First-principles data

Within DFT-PBE, the (010) surface of B2NAs (Cm) (7.0 Å film) is found to have a mean nearest-neighbour (NN) spacing of 1.616 angstrom, a z_max − z_min of the slab's atomic positions of 6.391 angstrom and a separation of the closest pair of atoms of 1.437 angstrom. The (110) facet of TaTe4 (tantalum tetratelluride) (No. 124) (film 18.4 angstroms in thickness) was studied in DFT-r2SCAN, where its mean nearest-neighbour (NN) spacing equals 2.855 angstrom, its z_max − z_min of the slab's atomic positions equals 18.07 angstrom and its separation of the closest pair of atoms equals 2.743 angstrom. The (110) surface of zinc-blende TiC (F-43m) (5.0 Å film) was studied in DFT-PBEsol, where its mean nearest-neighbour (NN) spacing equals 1.971 angstrom, its z_max − z_min of the slab's atomic positions equals 3.182 angstrom and its separation of the closest pair of atoms equals 1.964 angstrom. the InGaAlAs3 (010) surface (No. 44) (film 8.2 angstroms in thickness) was studied in DFT-r2SCAN, where its mean nearest-neighbour (NN) spacing equals 2.474 angstrom, its z_max − z_min of the slab's atomic positions equals 6.772 angstrom and its separation of the closest pair of atoms equals 2.419 angstrom.